With DFT-PBE, we obtain for the (010) face of Ag₂Al₂Cu [Immm] (3.9 Å slab) a surface energy of 1.1 J/m2.